Simulation summary

Calculations on a V_Hf⁰ center (site 1 of 2) in Hf4InTe8 in #166 (26-atom simulation cell) with optB88-vdW yield a density of states N(E) averaged over approximately E_F ± 0.4 eV of 0.317 states/eV per atom.
Calculations on N substituting for O (site 2 of 4) in BaPbZr2O6 in Cm (1 in 24) with DD-r2SCANH yield a calculated E_gap (HOMO-LUMO) of 2.651 eV, a net magnetic moment of the simulation cell (spin only) of 1 μ_B and a maximum site-projected spin moment of 0.743 μ_B.
With HSE, we obtain for the (10-11) surface of Li2ZrF6 in P-31m (12.6 Å film) a calculated direct band gap of 8.691 eV.
With r²SCAN, we obtain for Li3SbNi2O6 in C2/m a magnetic moment of 0.33 μB per atom.